DFT-PBE run on ordered AgAl₀.₅In₀.₅Te₂ [C2, monoclinic] finished: mean electron effective mass = 0.06 m_e
PBE0@PBE run on La₂CdSnO₆ [P2₁/c, monoclinic], (001) slab, thickness t = 6.0 Å finished: calculated smallest direct gap = 4.245 eV
hybrid DFT (HSE06) run on CdHgZnSe3 [Imm2] finished: calculated widest gap near the Fermi level = 1.196 eV, calculated gap between filled and empty levels = 1.196 eV
MS2 run on Ge₃Si₂C [Cm, monoclinic], neutral Ge-on-Si antisite (next to 2 C), 36-atom simulation cell, with respect to the elemental phases (remark: doubtful: it includes the strain energy of another functional's geometry) finished: formation energy = 0.14 eV